YAu4In (P4/mmm) | r²SCAN | CIE 1976 lightness: 86 | CIELAB a*: -2 | colour coordinate b*: 16 | C*ab: 16
NbTiSe4 (C2/m) | r2SCAN+rVV10 | electric field gradient Vzz at Ti: -3.22 ×10²¹ V/m² | ηQ(Ti): 0.19 | Ti quadrupolar coupling constant CQ (absolute value): 19.2 MHz | highest pure quadrupole resonance frequency of titanium: 4.11 MHz | electric field gradient Vzz at Nb: -6.47 ×10²¹ V/m² | ηQ(Nb): 0.15